First-principles data

formula	space group	case	method	remark	result
P42/nmc-phase ZrO$_2$ with 12.5% Al and 6.25% Si cation substitution, compensated by vacancies on 3.12% of the O sites	-	fully relaxed, single Zr$_{26}$Al$_4$Si$_2$O$_{62}$ SQS	r2SCAN+rVV10	not checked against measurements	average high-frequency dielectric constant ε$_∞$ 4.73
Al3Zr	I4/mmm	Co on Al's site, the 4e Al site, D023 structure	RPBE	-	m$_{loc}$(Co defect), sign relative to the total moment of the cell 1.40 Bohr magnetons